Calculated properties

single-atom Cl adsorbate on the S face of unsupported Janus 2H MoSSe monolayer by rev-vdW-DF2 → most stable charge with Fermi level in mid gap 0.00 e
reaction SiClN(C(CH3)(NCH(CH3)2))(CH(CH3)2)* → iPr-amd* + SiCl* on Ni/Si-terminated NiSi(010) (axes b < a < c), iPr-amd: N,N'-diisopropylacetamidinate by optB88-vdW//rev-vdW-DF2 (remark: not checked against measurements) → reaction energy (each species adsorbed separately) -0.70 eV
wurtzite ZnO with Li on 16.7% of the cation sites and In on 16.7% of the cation sites, stress-free, one quasi-random Zn32Li8In8O48 cell, lowest unconstrained path found for polarization reversal in 48 formula units by r²SCAN+rVV10 → volume per cation site (at the transition state) 24.11 Å³, c/a ratio (at the transition state) 1.507, calculated band gap (at the transition state) 0.86 eV
clean Au(111), ordered monolayer of the sulfonic acid C18H38O3S (R-SO3H → RSO3* + ½ H2, R = octadecyl), 4.58 molecules per square nanometre, with 1 in the computational cell by BEEF-vdW on rev-vdW-DF2 geometries (remark: this kind of calculation missed its lab check; such changes were mostly too negative; without the herringbone reconstruction) → change in work function on coating -1.16 eV
wurtzite AlN [P63mc], Ga on Al's site next to O on N's site, charge 0, spin 1/2, about Cs symmetry, nucleus: N with 4 Al at 1.89 to 1.90 Å, 3.6 Å from the atom with the most spin, mean of 2 alike by HSE06 (remark: this charge is never the stable one) → isotropic ¹⁴N hyperfine coupling a 6.61 MHz, axial ¹⁴N hyperfine coupling b (A∥ = a + 2b) 0.47 MHz, quadrupole coupling eQVzz/h of ¹⁴N 0.25 MHz, field-gradient asymmetry η 0.77, net spin on the atom (in its Voronoi cell) 0.013 electrons, net s spin on the atom (in its PAW sphere) 0.002 electrons
Sb2Te3 (antimony telluride), PKA on the Te sublattice, tetradymite, 140-atom cell, T = 0 K, lattice relaxed with r2SCAN+rVV10, knock-on atom with 6 Sb neighbours, direction about 3° from pointing straight at one of them, 3° from pointing straight at a bonded neighbour, 132° to the c axis, 0.2 Å miss distance from the Sb atom 3.2 Å ahead, one MD trajectory, recoil energy 9.09 eV by r²SCAN molecular dynamics → kinetic energy of the struck atom (at 79.18 fs) 0.68 eV, kinetic energy of the struck atom (at 118.41 fs) 1.09 eV, kinetic energy of the struck atom (at 176.56 fs) 1.08 eV, kinetic energy of the struck atom (at 266.56 fs) 0.23 eV, kinetic energy of the struck atom (at 394.06 fs) 0.16 eV, kinetic energy of the struck atom (at 589.06 fs) 0.10 eV
SiH3* on Si-terminated NiSi2(111) precovered by PF3* at 1.7 nm⁻², cell cross-section 1.15 nm^2 by RPBE//rev-vdW-DF2 (remark: the same calculation in rev-vdW-DF2 missed its lab check on clean surfaces; an adsorbed state may be short-lived) → formation energy (against SiH4(g) and H2(g)) -0.38 eV, change in adsorption energy from the clean surface (positive if weaker) -0.09 eV
the reaction Al(CH3)2F* → Al(CH3)F* + CH3* on Al/Co-terminated CoAl(110) by RPBE//rev-vdW-DF2 → activation barrier from the adsorbed reactant 0.36 eV, energy of the transition state relative to the gas-phase reactant -0.11 eV
ScF3(100) (6-fold coordinated site), ligand transfer F* + HCl → Cl* + HF, which hands Cl to a top Sc atom (originally bonded to 6 F), 1.62 nm^2 surface supercell by rev-vdW-DF2//r²SCAN+rVV10 (remark: r2SCAN+rVV10 missed its lab check on barriers; a barrierless path may exist; a higher saddle may lie on the way; a lower path may exist; a more strongly bound state lies off this path) → overall barrier (largest rise from any state to a later one, desorption included) 1.13 eV
Nb atom dissolved interstitially in amorphous Ti35Al15N50, largest-void insertion with ionic relaxation, mean of the per-site values by r2SCAN (remark: not checked against measurements; a learned potential made the glass; an estimate, as the glass settled further at some sites) → solution energy (against bulk Nb) 0.40 eV
rutile tin dioxide, Cr_Sn, spin state with total moment 2 μB for defect charge +2 and 1 μB for defect charge +1 by HISS (remark: the spin is unsure) → mass-weighted displacement ΔQ between the charge states (+2/+1) 3.36 amu^½ Å, largest displacement of an atom between the charge states (+2/+1) 0.18 Å
titanium in place of an tungsten atom in amorphous W39Si23N38, average over sites by PBEsol on r²SCAN geometries (remark: not checked against measurements; a learned potential made the glass; sites were chosen for an easy hop of the host's atom) → binding energy to a neighbouring W vacancy (positive if they attract) -0.24 eV, barrier to hop into a neighbouring W vacancy 0.96 eV, activation energy of the vacancy hop relative to W's own (barrier difference less binding) -0.23 eV
amorphous indium-zinc oxide (2:1 In:Zn), O atom (bonded to 3 In and 1 Zn; 3.56 Å from the defect) at interstitial H (charge -1; as a hydroxyl; nearest metals Zn at 2.5 Å, Zn at 2.6 Å, In at 2.7 Å, In at 2.8 Å and In at 2.9 Å) by LAK on r²SCAN geometries (remark: such values missed their lab check; a learned potential made the glass; metals trap two of the electrons, and in HSE06 such forms are almost never as stable as charge +1; includes a lasting rearrangement of the glass; the sign means little, as η is near 1) → quadrupole coupling C_Q of ¹⁷O -0.80 MHz
slab model of the orthorhombic Pca21 ZrO2 (111) surface (free-standing, 6 cation layers), polar axis c, with 1 × (OH⁻ added on the positive face and H⁺ added on the negative face), doped with 1 La for Zr and 1 interstitial H per 46 Å² cell, dopants in the outermost cation layer at the polarization's positive face by r²SCAN+rVV10 (remark: not checked against measurements; sensitive to the arrangement of H) → change on doping in the vacuum-level step (polarization's positive face minus polarization's negative face) -0.62 eV
Si (silicon), nearest-neighbor Cr_i–Zn_Si pair, spin state with total moment 4 μB for defect charge 0 and 5 μB for defect charge -1 by DD-r²SCAN + one-dimensional multiphonon theory with HSE06 coupling (remark: from an extrapolated curve; depends on where the coupling is taken; such values missed their lab check badly, and real capture can be far faster) → direct multiphonon capture cross-section at 300 K (electron capture at charge 0) 7.8e-17 cm²
S migration at Pd(111) (toward the bulk), 1.7 × 10¹⁴ S atoms/cm², migration from the most favorable site no deeper than 2.15 Å to the most favorable one 2.15–4.3 Å deep by r²SCAN+rVV10 + harmonic transition-state theory on rescaled rev-vdW-DF2 geometries and vibrations (remark: not checked against measurements; a host atom moved far off its site; the saddle leads to a state with a displaced host atom) → log10 of the rate constant in s⁻¹ (200 °C) -5.0, log10 of the rate constant in s⁻¹ (300 °C) -1.9, log10 of the rate constant in s⁻¹ (400 °C) 0.3
GaN (gallium nitride), nearest-neighbor v_Ga–Mn_Ga pair, charge 0, spin 5/2, about Cs symmetry, nucleus: Ga with 4 N at 1.93 to 1.95 Å, 3.21 Å from the atom with the most spin, mean of 2 alike by HSE06 (remark: may be spin-contaminated; the isotropic part lacks core polarization) → isotropic ⁶⁹Ga hyperfine coupling a 10.7 MHz, axial ⁶⁹Ga hyperfine coupling b (A∥ = a + 2b) 0.81 MHz
amorphous multicomponent oxide with In, Ga and Zn cations in a mole ratio of 4:1:1, O atom (bonded to 2 In, 1 Ga and 1 Zn; 3.52 Å from the defect) at an O vacancy (charge 0; the missing O was bonded to 2 In, 1 Ga and 1 Zn; nearest metals Zn at 1.7 Å, Ga at 1.7 Å, In at 2.4 Å, In at 2.4 Å and Ga at 3.3 Å) by HSE06 on r²SCAN geometries (remark: such values missed their lab check; a learned potential made the glass) → quadrupole coupling C_Q of ¹⁷O 2.62 MHz
Ru(0001), with a quarter layer of O in hcp hollows (2×2), band of the bend of CH bonded to two C and Pt (mixed with the C-C stretch of CH bonded to two C and Pt; antisymmetric deformation of CH3 bonded to Pt; the highest in wavenumber of 5 such; one mode per cell) at the reacting site after the step Pt(MeCp)Me3 → C9H15Pt* + H* (Pt(MeCp)Me3 dissociates at a C-H bond of the ring's methyl), 1.0 nm² cell by PBEsol (remark: not checked against measurements; the product may have lower forms) → infrared intensity (per cell, field normal to the surface) 11 km/mol
amorphous gallium-zinc oxide (1:5 Ga:Zn), Zn atom (bonded to 4 O at 1.93 to 2.00 Å), pristine structure from quench run 3 by LAK on r²SCAN geometries (remark: such values missed their lab check; a learned potential made the glass) → quadrupole coupling C_Q of ⁶⁷Zn 25.3 MHz
hydroxylated monoclinic HfO2(-111), with 2.3 terminal OH and 2.3 bridging OH per nm², N atom (in C12H30N4W; bonded to 2 C and W, and to Hf of the surface; N-C 1.47 Å, N-W 2.14 Å, N-surface Hf 2.43 Å) of reacted W(NtBu)2(NMe2)2 (turned into C12H31N4OW (with OH from the slab, on Hf and O)), coverage 0.57 per nm² by r²SCAN ΔSCF on r²SCAN+rVV10 geometries (remark: its lab check passed, but had no case like this; other products may be lower) → core-level N 1s binding energy (from the vacuum level of the adsorbate-free surface, calibrated to one measured line) 403.36 eV
amorphous gallium-zinc oxide (1:2 Ga:Zn), O atom (neighbours Zn at 1.86 Å (which has 3 O), Zn at 1.95 Å (4 O), Zn at 1.96 Å (4 O), Zn at 2.08 Å (4 O)), defect-free quenched configuration #6, spectral broadening 1 eV, measured ZnO peak used as the energy calibration standard by LAK with a full core hole on r²SCAN geometries (remark: not checked against measurements; a learned potential made the glass) → peak cross-section of the O K-edge absorption (1st of 3 peaks) 1.11 Mb, peak cross-section of the O K-edge absorption (2nd of 3 peaks) 0.40 Mb, peak cross-section of the O K-edge absorption (3rd of 3 peaks) 0.43 Mb
clean (2×2)-reconstructed GaAs(111)B surface, neutral Se atom on As's site, periodic surface cell, 1.66 nm² by HSE06-D3(BJ)//r²SCAN+rVV10 (remark: r2SCAN+rVV10 missed its lab check; includes a rearrangement of the surface; its electronic state is in doubt) → segregation energy from the fifth atomic layer to the third atomic layer (negative if favourable) -0.19 eV
alpha-alumina, Ni_Al, charge -1, spin 1, about C3 symmetry, nucleus: O with 4 Al at 1.83 to 2.01 Å, 4.2 Å from the atom with the most spin, mean of 3 alike by HSE06 → principal ¹⁷O hyperfine value (smallest in size) -0.67 MHz, principal ¹⁷O hyperfine value (middle in size) -0.74 MHz, principal ¹⁷O hyperfine value (largest in size) -1.50 MHz, core-polarization part of the isotropic ¹⁷O hyperfine coupling 0.11 MHz